Simulation summary

compound; space group; system; theory; remark; result
anatase-type TiO2 containing 2 interstitial H and 1 Ti-site Be for every 16 formula units; -; lowest-energy configuration found, relaxed to zero stress, space group P1, parent anatase axes with a ≤ b, single domain at 0 K and constant strain; r2SCAN+rVV10 with PBEsol's Born charges and ε∞; this method missed its lab check; "dielectric constant along b between fields of ±1 MV/cm 58.7; polarization change ΔP along b under a field of 1 MV/cm applied in the stiffer sense 4.88 μC cm⁻²; volumetric capacitive energy density at 1 MV cm⁻¹ along b, for the field sign giving the smaller induced polarization 2.40 J/cm³; induced dipole moment per unit volume at 1 MV/cm along the dielectrically softer sense of b 5.33 μC cm⁻²; Wst (1 MV/cm, E ∥ b, softer sense) 2.69 J/cm³"
amorphous 1:1:2 indium-gallium-zinc oxide; -; 18 Ga atoms, quenched, defect-free, sample ID 3; LAK on r2SCAN geometries; "such values missed their lab check; a learned potential made the glass"; "avg. ⁷¹Ga QCC magnitude (C_Q, all sites) 17.0 MHz; ⟨abs(C_Q)⟩ of ⁷¹Ga over the 13 sites with 4 Ga–O bonds each 15.3 MHz; ⟨abs(C_Q)⟩ of ⁷¹Ga over the 5 sites with 5 Ga–O bonds each 21.5 MHz"
gas-phase reaction RuF5 → RuF4 + F; -; -; a collision-limit estimate on ωB97M(2)//PBE0-D3(BJ); not checked against measurements; "log10(k∞,max/s⁻¹) at 200 °C -11.1; log10(k∞,max/s⁻¹) at 300 °C -6.2; log10(k∞,max/s⁻¹) at 400 °C -2.7"
clean Si(001)-(2×1) with one Sn atom in the nearest equivalent top-layer site not bonded to the reaction site; -; reaction AsH3(g) → AsH2* + H* (dissociative adsorption) at the two atoms of one dimer (bare Si and bare Si), lateral cell area of 2.36 nm²; rev-vdW-DF2//r2SCAN+rVV10; r2SCAN+rVV10 missed its lab check on barriers; "apparent barrier referenced to separated reactants -0.24 eV; activation energy for the back reaction 1.99 eV"
gas-phase reaction CdMe2 + H2O → CdMe(OH) + CH4; -; -; transition-state theory on CCSD(T)//PBE0-D3(BJ); "not checked against measurements; the barrier from the reactants' complex may be much higher"; "log10 of the reaction frequency per molecule (s⁻¹) in 100 Pa of co-reactant at 200 °C -6.3; log10 of the reaction frequency per molecule (s⁻¹) in 100 Pa of co-reactant at 300 °C -4.4; log10 of the reaction frequency per molecule (s⁻¹) in 100 Pa of co-reactant at 400 °C -3.1"
cubic cadmium sulfide; F-43m; Ru at an interstitial site; HSE06; "a lower state may be missing; a further charge may be stable; a charge may not be stable; this method missed its lab check"; maximum stable charge state, q_max 3 e
Si0.5Ge0.5(100)-(2×1) with one H per dimer atom, after I substitution of 6.5 H per nm²; -; reaction H(surface) + 1/2 I2(g) → I(surface) + 1/2 H2(g), A = 1.23 nm² per surface cell; rev-vdW-DF2//r2SCAN+rVV10; "r2SCAN+rVV10 missed its lab check on metals; one random arrangement of the alloy"; average reaction energy from zero to this coverage -0.87 eV
beta-silicon carbide; -; P substituting for C; HSE06; "a further charge may be stable; this method missed its lab check"; "maximum stable charge state, q_max 1 e; lower end of the stable charge-state range 0.00 e"
ZrO2; Pca21; Re on Zr's site; DD-RSH-CAM; "spin-orbit coupling matters here, and is left out; less sure for a partly filled d or f shell"; "(−/3−) thermodynamic transition level above the valence band edge 5.43 eV; (−/3−) thermodynamic transition level below the conduction band edge 1.03 eV"
hydroxylated monoclinic HfO2(001) surface (7.6 bridging OH/nm²); -; "C atom (in C9H24HfN3; bonded to 3 H and C; one of 3 alike) of the adsorbed product of the step O-H* + Hf(NEtMe)4 → O-Hf(NEtMe)3* + HNEtMe, adsorbed at an areal density of 0.95/nm²"; HSE06 ΔSCF on r2SCAN+rVV10 geometries; "its lab check passed, but had no case like this; the product may have lower forms"; BE(C 1s) relative to E_vac of the surface prior to adsorption (single-line experimental calibration) 289.75 eV
amorphous 4:2:3 indium-gallium-zinc oxide; -; "O atom (bonded to 2 In and 2 Zn; 3.15 Å from the defect) at interstitial H (charge -1; as H on metal; nearest metals Zn at 1.6 Å, In at 1.9 Å, In at 2.4 Å, In at 3.1 Å and In at 3.2 Å)"; LAK on r2SCAN geometries; "such values missed their lab check; a learned potential made the glass; usually not the lowest form at this charge; includes a lasting rearrangement of the glass"; ¹⁷O quadrupole coupling constant (C_Q) 2.27 MHz
a-InGaO (In:Ga = 3:1); -; "In atom (with a share of the trapped electrons; neighbours O at 2.14, 2.18, 2.23 and 2.35 Å; nearest metal Ga at 2.70 Å; 3.79 Å from the defect) at an O vacancy holding one H (charge -1; as H on metal; the missing O was bonded to 1 In and 2 Ga; nearest metals Ga at 1.8 Å, In at 2.0 Å, Ga at 2.7 Å, Ga at 3.0 Å and Ga at 3.5 Å)"; r²SCAN; "a learned potential made the glass; it may ionize in a larger cell; metals trap two of the electrons, and in HSE06 such forms are almost never as stable as charge +1"; change in s-orbital occupation in the atomic sphere relative to the same atom in the defect-free structure 0.16